Calculated properties

DFT-PBEsol run on cubic PbBi (Fm-3m), (001)-oriented surface, 16.0 Å thin film finished: surface energy γ = 0.32 J m-2
PET-OMAD-S (machine-learned potential) run on rhombohedral TiTaC2 (R-3m), (10-10)-oriented surface, 5.4 Å thin film finished: surface energy γ = 4.12 J m-2
DFT-PBE run on tetragonal AgCuZn2 (P4/mmm), (110)-oriented surface, 6.4 Å thin film finished: surface energy γ = 0.96 J m-2
DFT-PBEsol run on rhombohedral thallium bismuth telluride (R-3m), (11-20)-oriented surface, 11.2 Å thin film finished: surface energy γ = 0.43 J m-2
PET-OMat-S (machine-learned potential) run on rhombohedral VAlO3 (R-3), (0001)-oriented surface, 13.6 Å thin film finished: surface energy γ = 1.36 J m-2
DFT-PBE run on TiHfCN (R3m), (11-20) surface, 6.3 Å film (remark: doubtful: it includes the strain energy of another functional's geometry) finished: surface energy γ = 3.19 J m-2
DFT-PBEsol run on monoclinic Zn2Sn2GeO8 (C2/m), (100)-oriented surface, 15.6 Å thin film finished: surface energy γ = 0.29 J m-2
DFT-PBEsol run on orthorhombic TaW (Cmmm), (100)-oriented surface, 6.4 Å thin film finished: surface energy γ = 3.90 J m-2